1. Pt(111) (clean surface), surface Pt atom (bonded to 9 Pt, and to C of the adsorbate; 0.2 Å above the adsorbate-free surface's top heavy atom; one of 2 alike) beside reacted GaMe3 (split into CH3Ga (on Pt) and 2 × CH3 (on Pt)), coverage 0.94 per nm²: PBEsol ΔSCF on r²SCAN+rVV10 geometries (remark: its lab check passed, but had no case like this; other products may be lower) binding energy of the Pt 4f7/2 photoemission line (zero at the Fermi level, calibrated using one measured line) 71.40 eV, ΔEB(Pt 4f7/2) relative to the substrate line 0.34 eV
2. Cu(111) (clean surface), Pt atom (in C8H13Pt; bonded to 7 C, and to 3 Cu of the surface) of the adsorbed product of the step Pt(MeCp)Me3 → Pt(MeCp)Me2* + Me*, coverage 1.14 per nm²: PBEsol ΔSCF on r²SCAN+rVV10 geometries (remark: its lab check passed, but had no case like this; its calibration, in a metal, may not carry over; the product may have lower forms; less sure for a transition metal in a compound) binding energy of the Pt 4f7/2 photoemission line (zero at the Fermi level, calibrated using one measured line) 72.40 eV